Computed values

## YIn$_2$GaN$_4$ (Cm, #8), (010) facet, 8.9 Å thick
HSE06@PBE results
ionization energy: 5.1 eV

## Ga$_2$AlAs$_2$Sb (Cm, #8), (010) facet, 6.3 Å thick
PBEsol+D3 results
ionization energy: 4.9 eV

## TiCrC2 (R-3m), (11-20) surface, 8.8 Å film
optB86b-vdW results
remark: doubtful
work function: 4.6 eV

## Hf$_3$Si$_2$ (P4/mbm, #127), titanium incorporated on the hafnium sublattice (6-fold site), substituted fraction x = 1/18
r2SCAN results
density of states within about 0.4 eV of the Fermi level: 0.625 states/eV per atom

## L10 AuCu (P4/mmm, #123), (110) facet, 4.0 Å thick
PBEsol results
surface energy: 1.4 J/m2

## GdN (gadolinium(III) nitride), slab cut parallel to the (001) plane, with a thickness of about 12 Å
PBE results
net moment: 3.5 μB/atom

## Pt$_5$HgP (P4/mmm, #123)
r2SCAN results
lattice constant a: 3.934 Å
lattice constant c: 7.195 Å

## SnGeN$_2$ (Ima2, #46), (010) facet, 11.7 Å thick
PBE results
electron affinity: 3.8 eV

## B3Al2As5 (C2), (100) surface, 12.4 Å film
PBE results
ionization energy: 4.6 eV

## HfTiGe$_2$Si$_2$ (F222, #22), (110) facet, 6.6 Å thick
PBE results
density of states within about 0.2 eV of the Fermi level: 0.473 states/eV per atom

## ScSn3 (P63/mmc), (0001) surface, 11.3 Å film
vdW-DF-cx results
density of states within about 0.2 eV of the Fermi level: 0.722 states/eV per atom

## HfTiS2Se2 (P3m1), As substituting for S (next to 3 Hf), 1 in 8
PET-MAD-S 1.6 (machine-learned potential) results
remark: doubtful: it includes the strain energy of another functional's geometry
substitution energy: 2.6 eV

## Ba$_5$Al$_9$ (R$\bar{3}$m, #166)
LAK results
calculated band gap: 0.0 eV

## Ta$_2$Nb$_2$CN$_3$ (C2/m, #12), (010) facet, 6.0 Å thick
PBEsol results
density of states within about 0.2 eV of the Fermi level: 0.609 states/eV per atom

## HfZr$_2$CN$_2$ (Immm, #71), (010) facet, 6.9 Å thick
PET-MAD-S 1.6 (machine-learned potential) results
surface energy: 1.7 J/m2

## Ba2YTaO6 (Fm-3m), (110) surface, 11.9 Å film
PBEsol results
surface energy: 1.4 J/m2

## GaAlSb$_2$ (R3m, #160), (11$\bar{2}$0) facet, 4.4 Å thick
PET-OMat-S+D3(BJ) (machine-learned potential) results
surface energy: 0.6 J/m2

## HfMn$_3$Fe$_3$SiGe$_5$ (P2, #3)
PET-OMat-S (machine-learned potential) results
shear modulus (Hill average): 85.81 GPa
Young's modulus (Hill average): 212.7 GPa
highest zone-centre vibration of the computed cell: 346.6 cm⁻¹
energy of mixing from HfMn3Fe3Ge6 and HfMn3Fe3Si6 in the P2 structure: 20.02 meV/atom
Poisson's ratio (Hill average): 0.240
longitudinal speed of sound in a polycrystal: 5.466 km/s

## face-centered cubic hafnium metal, (110) facet, 14.0 Å thick
PBEsol results
mean distance to the nearest neighbour: 3.036 Å
distance between the film's outermost nuclei: 12.21 Å
shortest distance between two atoms: 2.980 Å

## InAlAsSb (R3m, #160), (11$\bar{2}$0) facet, 4.3 Å thick
PET-OMat-S (machine-learned potential) results
surface energy: 0.4 J/m2

## Na$_4$MnN$_2$S (P4/mmm, #123), neutral sulfur on the nitrogen site, 32-atom supercell
PBEsol results
largest shift of a host atom: 0.786 Å

## WSSe (P3m1, #156), arsenic incorporated on the sulfur sublattice (site 1 of 4), substituted fraction x = 1/16
WC results
remark: doubtful: it includes the strain energy of another functional's geometry
substitution energy: 1.9 eV

## Ti$_2$AlC MAX phase (P6$_3$/mmc, #194), neutral titanium vacancy, 32-atom cell, μ$_i$ = μ$_i$(pure element)
PET-MAD-S 1.6 (machine-learned potential) results
defect formation energy: 5.1 eV

## SnS (stannous sulfide) (Pnma, #62), (010) facet, 4.0 Å thick
PBEsol results
electron affinity: 4.0 eV
experiment: SnS (Pnma): electron affinity 3.65 eV (single crystal, 300 K, XPS and IPES)